When a Cd(Cu) center in MgCu2SnTe4 (P-42m, no. 111) (Cd doping level: 25%) is calculated with r²SCAN, the lattice constant a is 6.317 Å, the lattice constant c is 6.328 Å, the mean distance from the doped site to its 4 nearest neighbours is 2.820 Å and the change in volume per atom is 5.323 %.